Calculations on ScGeSb in P4/nmm, No. 129 with r²SCAN yield a density of 6.18 g cm⁻³, a decomposition energy (negative if stable) of 212 meV per atom, an E_coh of 4.02 eV/atom and a DOS at the Fermi level of 0.58 per eV per atom.